First-principles data

At the r2SCAN+rVV10 level, Au$_4$Ba$_3$As$_4$ (C2/m, No. 12) shows a calculated energy gap of 0.0 eV.

According to HSE06, TlZn(SO4)Cl (P21/c) has a calculated energy gap of 5.7 eV.

According to HSE06, GeSb$_6$Te$_{10}$ (R$\bar{3}$m, No. 166) has a calculated energy gap of 0.5 eV.

According to HSE06, CrCaO$_4$ (Cmcm, No. 63) has a calculated energy gap of 4.2 eV.

At the HSE06 level, CsK2ZnF6 (P2_1/c) shows a calculated energy gap of 1.0 eV.

According to HSE06, Mo$_2$MnRbO$_8$ (C2/m, No. 12) has a calculated energy gap of 3.4 eV.

At the HSE06 level, C12H11FO4S (P-1) shows a calculated energy gap of 4.5 eV.

According to HSE06, V$_2$NaRbO$_6$ (C2/c, No. 15) has a calculated energy gap of 4.9 eV.